DFT results

| Compound | Space group | Theory | Calculated band gap [eV] |
|---|---|---|---|
| TiGa₇AuMg₁₅Ag₈S₃₂ | No. 1 | r²SCANh | 2.07 |